First-principles data

tetragonal BaMgLaRuO$_6$ [I$\bar{4}$], Sr at the Ba position, 1/4 substitution / r²SCAN+rVV10 (remark: not the ground state) / calculated max. energy gap near E$_F$ 0.959 eV / calculated energy gap between occupied and unoccupied states 0.959 eV
triclinic Li$_5$CuO$_4$(100) surface [P$\bar{1}$], d$_{slab}$ = 13.2 Å / HSE06 / mean nearest-neighbour distance 1.870 angstrom / film thickness t from the outermost nuclear positions 11.77 angstrom / closest atom–atom distance 1.796 angstrom
tetragonal Sc$_5$Ag$_4$In(110) surface [P4/mmm], d$_{slab}$ = 9.6 Å / r2SCAN / surface energy γ 1.22 J m⁻²
tetragonal Rb$_2$ReFCl$_5$ [I4mm], neutral Rb vacancy, pure-element reservoirs, 36-atom supercell / r²SCAN+rVV10 (remark: doubtful: it includes the strain energy of another functional's geometry) / formation enthalpy 4.75 eV